DFT results

[DFT-PBEsol] Al6N5Sb (P3m1): volume = 12.8 Å^3/atom
[DFT-r2SCAN] GaAl2N3 (C222): volume = 10.7 Å^3/atom